OH-terminated α-cristobalite SiO2(101) with 4.9 single Si-OH groups per nm², band of the C-C stretch of CH bonded to two C and Ru (mixed with the bend of CH bonded to two C and Ru; the higher in wavenumber of 2 such; 2 modes per cell) at the reacting site before the step O-Ru(C5H5)* + HCOOH → O-Ru(O2CH)* + CpH (earlier: RuCp2 binds at O-H and loses Cp as CpH), 1.6 nm² cell | rev-vdW-DF2 | mean bond distance of the stretching bonds: 1.442 Å
NH2/NH-terminated β-Si3N4(0001) (6.0 NH2 nm⁻², 6.0 NH nm⁻²), band of the symmetric N-H stretch of weakly hydrogen-bonded NH2 bonded to Si (5 modes per cell) at the reacting site before the step N-MoF5* + NH3 → N-MoF4(NH2)* + HF (earlier: MoF6 binds at N-H and loses F as HF; one surface proton had also moved), 1.5 nm² cell | rev-vdW-DF2 | mean bond distance of the stretching bonds: 1.022 Å
bare α-Al2O3(0001), band of the antisymmetric Mo-F stretch of F bonded to Mo (one mode per cell) at the reacting site after the step MoF6 → MoF5* + F*, 1.4 nm² cell | rev-vdW-DF2 (remark: the product may have lower forms) | mean bond distance of the stretching bonds: 1.867 Å
amorphous InGaZnO4 surface carrying 6.9 × 10¹⁴ OH/cm², band of the Ga-O stretch of OH bonded to Ga (one mode per cell) at the reacting site before the step O-Si(SiCl3)Cl2* + H2O → O-Si(SiCl3)Cl(OH)* + HCl (earlier: Si2Cl6 binds at O-H and loses Cl as HCl; SiCl3 = trichlorosilyl), 1.2 nm² cell | rev-vdW-DF2 (remark: one small patch, and a learned potential made the glass) | mean bond distance of the stretching bonds: 1.838 Å
otherwise H-covered Si(110), band of the antisymmetric Ge-H stretch of GeH3 bonded to Ge (2 modes per cell) at the reacting site after the step Ge2H6(g) → Ge2H5* + H* (at two bonded surface atoms (bare Si and bare Si)), 1.3 nm² cell | GGA-PBEsol (remark: the product may have lower forms) | mean bond distance of the stretching bonds: 1.535 Å